First-principles data

We ran rev-vdW-DF2 on trigonal Sn5S6Te4 (No. 156) (+1.6% isotropic strain within the (0001) plane) (remark: doubtful) and found that its energy relative to the unstrained cell is 3.333 meV/atom.